| Formula | Symmetry | System | Theory | Result |
|---|---|---|---|---|
| Mg1 Y2(001) | Cmcm, #63 | film 10.8 angstroms in thickness | HSE06 | calculated VBM–CBM gap 0.00 eV |
| Fe1 Ge1 Mn1 | P-62m, #189 | - | PBEsol | cell length a 6.462 Å; unit-cell edge length c 3.103 Å |